Calculated properties

Mn substituting for Al at the Σ3 (111)[1$\bar{1}$0] symmetric tilt grain boundary in RuAl with the CsCl structure, most open Al substitutional site, solute coverage 1/0.62 nm⁻²
functional: r2SCAN meta-GGA
remark: not checked against measurements
solute segregation energy, referenced to a substitutional site in bulk RuAl (negative values favour segregation): 0.04 eV